Calculated properties

HfZr4TiSi4 [P4/m], neutral point defect B_i, 30-site supercell, all Δμ = 0 relative to the elemental phases by LDA (remark: doubtful: it includes the strain energy of another functional's geometry) → ΔEf -1.1 eV
Ru5Rh7 [P2/m], neutral Rh vacancy (next to 10 Rh and 2 Ru), 24-atom cell, Ru-rich by r2SCAN → ΔEf 2.1 eV
La3PtSi3 [P-1], neutral point defect Pt_i, 28-site supercell, all Δμ = 0 relative to the elemental phases by r2SCAN → ΔEf 0.1 eV
Ca2TiPd3Sb4 [P-4m2], neutral point defect Sb_Pd (4-fold site), 30-site supercell, all Δμ = 0 relative to the elemental phases by r2SCAN → ΔEf 2.3 eV
PdAu3Al [C2/m], neutral point defect Au_i, 30-site supercell, all Δμ = 0 relative to the elemental phases by PBEsol → ΔEf 2.6 eV
Pu2Ir3Rh3B4 [P6/mmm], neutral point defect Ir_Rh, 24-site supercell, all Δμ = 0 relative to the elemental phases by r2SCAN (remark: doubtful: it includes the strain energy of another functional's geometry) → ΔEf 0.0 eV
SrLa3Al8 [Cm], neutral point defect La_i, 36-site supercell, all Δμ = 0 relative to the elemental phases by r2SCAN → ΔEf 5.3 eV
TaWSSe3 [P-3m1], neutral point defect V_S, 36-site supercell, all Δμ = 0 relative to the elemental phases by r2SCAN (remark: doubtful: it includes the strain energy of another functional's geometry) → ΔEf 3.8 eV
Sr2SbSnAs [P-1], neutral point defect Sr_Sb, 30-site supercell, all Δμ = 0 relative to the elemental phases by r2SCAN+SOC (remark: doubtful: it includes the strain energy of another functional's geometry) → ΔEf 1.3 eV
Zr2TiPdNi3As4 [P1], neutral As vacancy (9-fold site), 33-atom cell, from the pure elements by vdW-DF3-opt2 (remark: doubtful: it includes the strain energy of another functional's geometry) → ΔEf 3.0 eV
HfTa5Mo6 [Immm], neutral point defect O_i, 24-site supercell, all Δμ = 0 relative to the elemental phases by PBEsol → ΔEf -2.8 eV
Zr6MnSn2 [P-62m], neutral point defect V_Zr (13-fold site), 27-site supercell, all Δμ = 0 relative to the elemental phases by r2SCAN → ΔEf 2.5 eV
TiV2Mn [Immm], neutral point defect v_Mn, 36-site supercell, all Δμ = 0 relative to the elemental phases by LDA (remark: doubtful: it includes the strain energy of another functional's geometry) → ΔEf 2.7 eV
tetragonal antiperovskite Li2HOCl, neutral point defect V_Cl, 40-site supercell, all Δμ = 0 relative to the elemental phases by HSE06+D3(BJ) (remark: doubtful: it includes the strain energy of another functional's geometry) → ΔEf 5.2 eV
Ca2NiTe4O10Cl2 [P-1], neutral point defect V_O (site 5 of 5), 38-site supercell, all Δμ = 0 relative to the elemental phases by SOGGA (remark: doubtful: it includes the strain energy of another functional's geometry) → ΔEf 3.3 eV
BaSrBiAt [R3m], neutral point defect V_Sr, 28-site supercell, all Δμ = 0 relative to the elemental phases by BEEF-vdW (remark: doubtful: it includes the strain energy of another functional's geometry) → ΔEf 3.2 eV